rev-vdW-DF2//r2SCAN+rVV10 gives the reaction H2O(g) → OH* + H* (dissociative adsorption) at the two atoms of one dimer (bare Si and bare Si) on otherwise H-covered Si(001)-2×1 (2.36 nm² cell) (remark: not checked against measurements) a precursor-state adsorption energy before reaction (negative = bound) of -0.67 eV and a reaction energy ΔE, separated reactants → product of -2.54 eV. HSE06-D3(BJ)//r2SCAN+rVV10 gives the etch step (*O)3Si(OH) + HF(g) → (*O)3SiF + H2O(g) (HF replacing OH) on α-quartz SiO2(10-10) with 7.6 vicinal silanols per nm² (1.31 nm² cell) (remark: not checked against measurements) an adsorption energy of the pre-reaction complex (negative if exothermic) of -0.64 eV, an E(separated products) − E(separated reactants) of 0.06 eV, an energy of the adsorbed products relative to the separated reactants of -0.71 eV and an E_des of the gaseous product of 0.77 eV.